First-principles data

## VBi6O12 [R-3, #148]
r²SCAN results
net spin moment: 0.0 μ_B/atom

## Mg5Cr7O16 [C2221]
r²SCAN results
remark: the magnetic order is undecided
net spin moment: 0.3 μ_B/atom

## Mg35P [P-6m2, #187]
r²SCAN results
net spin moment: 0.0 μ_B/atom

## WSnNaCs4O3F9 [P2_1/m, #11]
r²SCAN results
net spin moment: 0.0 μ_B/atom

## BiBaK [P6_3/mmc, #194]
r2SCAN+rVV10 results
net spin moment: 0.0 μ_B/atom

## Sc32KAs28Te8 [P-6m2, #187]
r2SCAN+rVV10 results
net spin moment: 0.0 μ_B/atom

## aluminum monoselenide [P-62c, #190]
r2SCAN+rVV10 results
net spin moment: 0.0 μ_B/atom

## MnMgCu9RbSb4S13 [C2, #5]
HSE06 results
remark: the magnetic order is undecided
net spin moment: 0.2 μ_B/atom

## MgLi3Cs4SbTe3 [P2_1/m, #11]
HSE06+D3 results
net spin moment: 0.0 μ_B/atom

## Cu2NdLaO2Se2 [Pmma, #51]
HSE06 results
remark: 4f moments left out
net spin moment: 0.0 μ_B/atom

## Mg23Sb2Se15S8 [P1, #1]
HSEsol results
net spin moment: 0.0 μ_B/atom

## Cu2Mn3As3O12 [C2/c, #15]
r2SCAN+U results
remark: the magnetic order is undecided
net spin moment: 0.7 μ_B/atom

## rubidium indium diselenide [I-42d, #122]
r²SCAN results
net spin moment: 0.0 μ_B/atom

## ZrBeN2 [P3m1, #156]
r²SCAN results
net spin moment: 0.0 μ_B/atom

## Sn5Cd5Ag12EuSiTe12Se12 [C2, #5]
r2SCAN+rVV10 results
remark: the magnetic order is undecided
net spin moment: 0.1 μ_B/atom

## ScYSrO4 [Pnma, #62]
r²SCAN results
net spin moment: 0.0 μ_B/atom

## Zn2PCl [I-42d, #122]
HSE06 results
net spin moment: 0.0 μ_B/atom

## Cd3MgTe4 [P-43m, #215]
HSE06 results
net spin moment: 0.0 μ_B/atom

## Nb9Ir2N8 [R3m, #160]
r²SCAN results
net spin moment: 0.0 μ_B/atom

## CdAg2GeS4 [Pmn2_1, #31]
r2SCAN+rVV10 results
net spin moment: 0.0 μ_B/atom

## Ge15OsO32 [C2, #5]
r2SCANh results
remark: the magnetic order is undecided
net spin moment: 0.0 μ_B/atom

## La12OCl34 [P-1, #2]
r²SCAN results
net spin moment: 0.0 μ_B/atom

## Al3CrC3 [P6_3/mmc, #194]
r²SCAN results
net spin moment: 0.0 μ_B/atom

## Ca3LaAs3 [R3c]
r2SCAN+rVV10 results
net spin moment: 0.0 μ_B/atom

## HfCaBaO4 [Cmcm, #63]
HSE06 results
net spin moment: 0.0 μ_B/atom

## SnHgAg2TeSe3 [Cm, #8]
r2SCAN+rVV10 results
net spin moment: 0.0 μ_B/atom

## Ag3LaSb2S6 [R3, #146]
r2SCAN+rVV10 results
net spin moment: 0.0 μ_B/atom

## LiCdZnTe3 [P-3m1]
r2SCAN+rVV10 results
net spin moment: 0.0 μ_B/atom

## Tc4YGe2 [P4_2/mnm, #136]
r²SCAN results
net spin moment: 0.0 μ_B/atom

## Ga3Mg8Ag4TlSe16 [P-4m2, #115]
HSEsol results
net spin moment: 0.0 μ_B/atom

## Cu7CaO12 [Im-3, #204]
r²SCAN results
net spin moment: 0.0 μ_B/atom

## LaPrF6 [P321]
r2SCAN+rVV10 results
remark: 4f moments left out
net spin moment: 0.0 μ_B/atom